crystal; system; theory; remark; ICOHP(I-Si), mean for added I bonded to 1 Si [eV]; mean BO(I–Si) by ICOBI, added I bonded to 1 Si
initially bare Si(100), with buckled dimers (p(2×2)), after adsorbing 6.8 I per nm²; 1.18 nm² cell; r²SCAN+rVV10; from a provisional projection; -5.49; 0.96